HSE06 predicts that SmAs2O4Br [No. 123] has a density of states within about 0.2 eV of the Fermi level of 0.236 states/eV per atom, a spin polarisation near the Fermi level of 100 % and a largest spin moment on one atom of 4.957 μB.

PBEsol predicts that LaSc2Ga3 [P4/mmm] (-0.8% biaxial strain in the (001) plane) has a density of states within about 0.2 eV of the Fermi level of 0.500 states/eV per atom, an energy relative to the unstrained cell of 0.783 meV/atom and a mean in-plane stress, positive in tension of -0.778 GPa.